| Compound | Symmetry | Functional | Formation enthalpy [eV per atom] | measured |
|---|---|---|---|---|
| Al2InP2N | Imm2 | PET-OMat-S+D3(BJ) (machine-learned potential) | -0.55 | - |
| SrCaAu2As2 | Imm2 | optPBE-vdW | -0.92 | - |
| Al3Co2Ni | P4/mmm | HSE | -0.52 | - |
| W2N | Pmmn | MS-B86bl | 0.01 | W2N (Fm-3m): formation enthalpy = -17 kcal/mol (298 K) |
| PbSe2O6 | P21/c | r²SCAN | -0.84 | - |
| Cd7Se3Te4 | R3m | r²SCAN | -0.63 | - |
| Co2Ga3 | P-3m1 | AM05 | -0.32 | - |
| Ca3SiO | Imma | LDA | -1.72 | - |